Simulation summary

AgNb3 [Fm-3m, #225] was studied in r²SCAN, where its volume equals 17.8 A^3/atom.
Bi2K2LiRb3 [R-3m, #166] was studied in TPSS, where its volume equals 43.1 A^3/atom.
Ba2NbO6Ti [P4/mmm, #123] was studied in GGA-PBEsol, where its volume equals 13.0 A^3/atom.
Within GGA-PBEsol, ordered In0.75Ga0.25N [R-3m, #166] is found to have a volume of 11.8 A^3/atom.
Within GGA-PBEsol, CoFe2Mn5Pd [Cm, #8] (remark: doubtful) is found to have a volume of 11.1 A^3/atom.
Within PET-MAD-S 1.6 (machine-learned potential), TaNb4 [I4/m] is found to have a volume of 18.2 A^3/atom.
Within PET-OMAD-S (machine-learned potential), Sc2Zn [Pnma] is found to have a volume of 19.9 A^3/atom.
Within r²SCAN, Sr2Ni3 [Immm] is found to have a volume of 20.3 A^3/atom.
AgCu5 [Amm2, #38] was studied in EAM (force field), where its volume equals 12.9 A^3/atom.
TiCo2Al3 [P4/mmm] was studied in MACE-MPA-0 (machine-learned potential), where its volume equals 13.1 A^3/atom.
OPdSc3 [I4/mcm, #140] was studied in r²SCAN, where its volume equals 16.4 A^3/atom.
Within PET-MAD-S 1.6+D3(BJ) (machine-learned potential), FrI3Zn [Cmc2_1, #36] is found to have a volume of 42.1 A^3/atom.
Co3MnNi6 [P2_1/m, #11] was studied in r²SCAN, where its volume equals 10.9 A^3/atom.
Within r²SCAN, Cu2SnSr [P6_3/mmc, #194] is found to have a volume of 22.8 A^3/atom.
Within MACE-MPA-0 (machine-learned potential), FeIn4Ir5 [P4/mmm, #123] is found to have a volume of 16.4 A^3/atom.
Within r²SCAN, AlSc3Te6 [R-3, #148] is found to have a volume of 29.2 A^3/atom.